Computed values

LaRh₃B (Pm3̄m) was studied in r2SCAN+rVV10, where its D_calc equals 9.96 g/cm^3, its E_hull (compound itself excluded from the hull) equals -41 meV/atom, its cohesive energy equals 6.33 eV per atom and its density of states at the Fermi level equals 0.59 per eV per atom.
Sc₂Rh₃Pb (P4/mmm) was studied in r2SCAN+rVV10, where its D_calc equals 9.86 g/cm^3, its E_hull (compound itself excluded from the hull) equals 89 meV/atom, its cohesive energy equals 5.54 eV per atom and its density of states at the Fermi level equals 0.48 per eV per atom.
Y₂Ni₂O₇ (Fd3̄m) was studied in DFT-r2SCAN, where its D_calc equals 5.73 g/cm^3, its E_hull (compound itself excluded from the hull) equals 16 meV/atom and its cohesive energy equals 5.68 eV per atom.
RhIrO₃ (P2₁/c) was studied in DFT-r2SCAN, where its D_calc equals 11.01 g/cm^3, its E_hull (compound itself excluded from the hull) equals 167 meV/atom and its cohesive energy equals 4.94 eV per atom.
Within DFT-r2SCAN, Tl2BeCl4 (Pnma) is found to have a D_calc of 4.99 g/cm^3, an E_hull (compound itself excluded from the hull) of -14 meV/atom and a cohesive energy of 3.32 eV per atom.
cubic BaZrO₃ (Pm3̄m) was studied in DFT-r2SCAN, where its D_calc equals 6.18 g/cm^3, its E_hull (compound itself excluded from the hull) equals -52 meV/atom and its cohesive energy equals 6.85 eV per atom. Experiment gives it a density of 6.232 g/cm³ (perovskite type, X-ray cell volume).
Within DFT-r2SCAN, Tb₃Ni₄Cd₂ (Amm2) is found to have a D_calc of 9.32 g/cm^3, an E_hull (compound itself excluded from the hull) of 75 meV/atom and a density of states at the Fermi level of 0.67 per eV per atom.
witherite (BaCO₃) (Pnma) was studied in r2SCAN+rVV10, where its D_calc equals 4.39 g/cm^3, its E_hull (compound itself excluded from the hull) equals -390 meV/atom and its cohesive energy equals 6.19 eV per atom. In the lab, BaCO3 (Pnma) shows a density of 4.275 g/cm³ (witherite, given as specific gravity).
Within DFT-r2SCAN, ZnMo₂O₇ (P2₁) is found to have a D_calc of 3.62 g/cm^3 and a cohesive energy of 5.23 eV per atom.
Within DFT-r2SCAN, LiCl·H₂O (Pmma) is found to have a D_calc of 1.80 g/cm^3, an E_hull (compound itself excluded from the hull) of 6 meV/atom and a cohesive energy of 3.55 eV per atom. Experiment gives LiCl(H2O) (phase not stated) a density of 1.78 g/cm³ (298 K).
Within r2SCAN+rVV10, RbPaO₃ (Pm3̄m) is found to have a D_calc of 7.26 g/cm^3, an E_hull (compound itself excluded from the hull) of -160 meV/atom and a cohesive energy of 6.64 eV per atom.
Within DFT-PBE, Hg₅In₂Te₈ (I4̄m2) is found to have a D_calc of 6.76 g/cm^3, an E_hull (compound itself excluded from the hull) of -1 meV/atom, a cohesive energy of 1.89 eV per atom and a density of states at the Fermi level of 0.00 per eV per atom. Experimentally, Hg5In2Te8 (cubic, sphalerite type, F-43m) has a density of 7.4069 g/cm³ (calculated from lattice parameter).
Within r2SCAN+rVV10, Ca₂PI (R3̄m) is found to have a D_calc of 3.38 g/cm^3 and a cohesive energy of 4.00 eV per atom.
Within r2SCAN+D4, ThTeF₂ (Pmma) is found to have a D_calc of 7.12 g/cm^3.
Within DFT-r2SCAN, orthorhombic SrSnO₃ (Pnma) is found to have a D_calc of 6.37 g/cm^3, an E_hull (compound itself excluded from the hull) of -39 meV/atom and a cohesive energy of 5.20 eV per atom. As measured, it has a density of 6.56 g/cm³ (orthorhombic, powder, X-ray density).
Within DFT (LDA), CdSc2O4 (Fd-3m) is found to have a D_calc of 5.08 g/cm^3.